First-principles data

compound; space group; functional; result; experiment
Ruddlesden-Popper K₃Ni₂F₇; -; r2SCAN+U; "density ρ 3.60 g/cm³; E_hull (compound itself excluded from the hull) 0 meV per atom"; -
M-YTaO₄; -; DFT (r2SCAN); "density ρ 7.54 g/cm³; E_hull (compound itself excluded from the hull) -62 meV per atom; cohesive energy of the solid 7.47 eV per atom"; YTaO4 (phase not stated): density = 7.5 g/cm³ (Nb-activated phosphor)
rock-salt LaO; Fm-3m; DFT (r2SCAN); "density ρ 7.50 g/cm³; E_hull (compound itself excluded from the hull) 13 meV per atom; N(EF) 0.51 per eV per atom"; -
Li₄V₇O₁₂; P1̄, No. 2; r2SCAN+U; "density ρ 4.39 g/cm³; E_hull (compound itself excluded from the hull) 19 meV per atom"; -
DyFeO₃; Pm3̄m, No. 221; r2SCAN+U; "density ρ 7.85 g/cm³; E_hull (compound itself excluded from the hull) 332 meV per atom"; DyFeO3 (orthorhombic perovskite, Pnma): density = 7.84 g/cm³
high-temperature clinoenstatite (MgSiO₃); -; DFT (r2SCAN); "density ρ 3.10 g/cm³; E_hull (compound itself excluded from the hull) 7 meV per atom; cohesive energy of the solid 6.04 eV per atom"; MgSiO3 (phase not stated): density = 3.192 g/cm³ (298 K, monoclinic crystals)
La₂Rh₆B; Fm3̄m, No. 225; DFT (r2SCAN); "density ρ 10.33 g/cm³; E_hull (compound itself excluded from the hull) 34 meV per atom; cohesive energy of the solid 5.81 eV per atom; N(EF) 0.81 per eV per atom"; -
Sc₄SbTe₃; Cmmm, No. 65; r2SCAN+rVV10; "density ρ 5.63 g/cm³; E_hull (compound itself excluded from the hull) 49 meV per atom; cohesive energy of the solid 4.67 eV per atom; N(EF) 0.61 per eV per atom"; -
Y₃NiGe₂; Pnma, No. 62; DFT (PBEsol); "density ρ 6.03 g/cm³; E_hull (compound itself excluded from the hull) -13 meV per atom; N(EF) 0.72 per eV per atom"; -
kesterite Ag₂ZnSiS₄; -; DFT (r2SCAN); "density ρ 4.37 g/cm³; E_hull (compound itself excluded from the hull) -16 meV per atom; cohesive energy of the solid 3.58 eV per atom"; Ag2ZnSiS4 (monoclinic, Pc): density = 4.366 g/cm³ (calculated from X-ray cell)
Bi₂O₂Se; I4/mmm, No. 139; DFT (r2SCAN); "density ρ 9.42 g/cm³; E_hull (compound itself excluded from the hull) -49 meV per atom; cohesive energy of the solid 3.58 eV per atom"; -
cuprite (Cu₂O); -; r2SCAN+rVV10; "density ρ 6.28 g/cm³; E_hull (compound itself excluded from the hull) 49 meV per atom; cohesive energy of the solid 4.19 eV per atom"; density = 6 g/cm³ (cubic), cohesive energy = 1094.4 kJ/mol, or 3.7809 eV per atom (standard enthalpy of atomisation at 298 K)